DFT results

At the optB88-vdW level, Sc$_2$Ge$_2$S$_5$ [P$\bar{3}$m1, No. 164] shows a harmonic average of the effective mass of holes over crystal directions of 0.479 m_0. At the DFT-PBE level, In$_3$Na$_5$O$_4$ [Pmm2, No. 25] (uniaxial strain ε = -0.5% along [010]) shows an elastic strain energy of 0.067 meV per atom and a uniaxial stress (tension positive) of -0.167 GPa. According to DFT-PBE, YScFe$_2$O$_6$ [P$\bar{3}$m1, No. 164] has a spin polarisation of the electronic states near the Fermi level of 22.18 %. According to DFT-r2SCAN, titanium monosilicide [Cmmm, No. 65] (+4.5% equibiaxial strain in (001), other strain components zero) has a DOS within ~0.2 eV of E$_F$ of 0.583 states/eV per atom, an elastic strain energy of 47.20 meV per atom and an average in-plane stress (tensile positive) of 10.72 GPa. At the MS2 level, AgCu [P4/mmm] (+1.5% uniaxial strain along [001]) (remark: doubtful: the k-mesh, or the interpolation on it, may be too coarse) shows an elastic strain energy of 0.689 meV per atom and a uniaxial stress (tension positive) of 1.416 GPa. According to DFT (LDA), In$_3$Ga$_2$AlN$_6$ [Cm, No. 8] (uniaxial strain ε = +0.5% along [001]) has an average electron effective mass of 0.08 m_0. At the DFT-PBEsol level, Co$_2$Cu$_2$Al [Imm2, No. 44] shows a volume of 11.3 Å^3/atom. According to SevenNet-0 (machine-learned potential), Li2CoMn3O8 [R3m] (-1% biaxial strain in the (0001) plane) has a volume of 10.1 Å^3/atom. At the PET-OMat-S (machine-learned potential) level, VNiSi [P$\bar{6}$2m, No. 189] (remark: not the ground state) shows a compression modulus of 187 GPa. At the DFT-PBE level, Ge$_3$Si$_3$N$_8$ [Cc, No. 9] (pressurized to 10 GPa) shows a volume of 11.1 Å^3/atom. At the r²SCAN+D3(BJ) level, Sb$_4$S$_3$Te$_3$ [C2/m, No. 12] shows a calculated energy gap of 0.00 eV. According to vdW-DF-cx, Cs2PbGeI6 [Fm-3m] (+3% biaxial strain in the (001) plane) has an average electron effective mass of 0.13 m_0. According to DFT-PBEsol, Al$_2$AsSb [P$\bar{4}$m2, No. 115] (lattice fixed to that of Al$_2$PSb) has a calculated energy gap of 0.63 eV. According to DFT-PBEsol, zinc-blende GaAs [F-43m] (+3% biaxial strain in the (001) plane, other dimensions held) has an elastic strain energy of 17.94 meV per atom and an average in-plane stress (tensile positive) of 4.065 GPa. According to DFT-PBE, HfTiNbN$_3$ [P3m1, No. 156] (-1.6% biaxial strain parallel to (0001)) has a DOS within ~0.2 eV of E$_F$ of 0.409 states/eV per atom, an elastic strain energy of 7.702 meV per atom and an average in-plane stress (tensile positive) of -6.876 GPa. At the PET-OMat-S (machine-learned potential) level, Sc$_3$GaN$_4$ [R$\bar{3}$m, No. 166] (lattice fixed to that of Sc$_3$InN$_4$) shows an elastic tensor component C$_{44}$ of 45.26 GPa. At the PET-OMAD-S+D3(BJ) (machine-learned potential) level, InAlPAs [R3m] (+2% biaxial strain in the (0001) plane) shows a lowest q = 0 optical phonon frequency ν$_{opt}$ (minus sign if imaginary) of 58.67 cm-1. According to CHGNet 0.3.0 (machine-learned potential), BaVO$_2$S [P4/mmm, No. 123] has a volume of 16.4 Å^3/atom. At the PET-MAD-S 1.6 (machine-learned potential) level, YCoGa5 [P4/mmm] (at 6 GPa) shows a lowest q = 0 optical phonon frequency ν$_{opt}$ (minus sign if imaginary) of 89.58 cm-1. According to DFT-PBEsol, In2NBr [R3m] (at 1 GPa) (remark: doubtful) has an average electron effective mass of 0.10 m_0. According to MACE-MPA-0+D3(BJ) (machine-learned potential), SnGeO$_3$ [R32, No. 155] has an elastic tensor component C$_{44}$ of 31.66 GPa. At the DFT-PBE level, LaYTa2O8 [P2] (+4.5% shear strain between [010] and [100]) (remark: doubtful) shows an average electron effective mass of 1.83 m_0. At the PET-OMat-S (machine-learned potential) level, Heusler TiRu$_2$Al [Fm$\bar{3}$m, No. 225] shows a heat of formation of -0.74 eV atom⁻¹. At the PBE+U level, Cu$_2$Mn$_5$Si$_4$O$_{14}$ [P$\bar{1}$, No. 2] shows a lattice parameter a of 5.685 Å, a unit-cell parameter b of 7.510 Å and a lattice parameter c of 8.160 Å. At the DFT-PBEsol level, Cs$_2$AgYCl$_6$ [Fm$\bar{3}$m, No. 225] shows a calculated E$_g$^dir of 4.047 eV. At the DFT-PBEsol level, CuTiN2 [P63/mmc] shows a volume of 9.4 Å^3/atom. At the DFT-r2SCAN level, Cd5S4Se [Cm] (+2% biaxial strain in the (010) plane) shows a harmonic average of the effective mass of holes over crystal directions of 0.344 m_0, an elastic strain energy of 5.222 meV per atom and an average in-plane stress (tensile positive) of 1.750 GPa. At the DFT-PBEsol level, Zn$_2$GeSiN$_4$ [Pc, No. 7] (uniaxial strain ε = +2% along [001]) shows a calculated E$_g$^dir of 2.599 eV. According to PBE+D3(BJ), Au$_2$BrI [Amm2, No. 38] (+2% biaxial strain parallel to (010)) has a volume of 29.0 Å^3/atom. According to DFT-PBEsol, calcite-type FeBO3 [R-3c] (+1.6% uniaxial strain along [0001], other dimensions held) (remark: not the ground state) has a DOS within ~0.2 eV of E$_F$ of 0.697 states/eV per atom, a spin polarisation of the electronic states near the Fermi level of -40.75 %, a largest atomic spin magnetic moment of 3.917 μB, an elastic strain energy of 0.904 meV per atom and a uniaxial stress (tension positive) of 3.029 GPa. In experiments on unstrained FeBO3 (R-3c), the ordered moment is 4.7 μB (for Fe, 77 K). At the DFT-PBE level, AlZrCN [P4/mmm, No. 123] (+1.5% equibiaxial strain in (001), other strain components zero) shows a calculated energy gap of 0.00 eV. According to PW91, LaCu$_2$Si [R$\bar{3}$m, No. 166] has a DOS within ~0.2 eV of E$_F$ of 0.595 states/eV per atom and an average v$_F$ of 4.637 10⁵ m/s.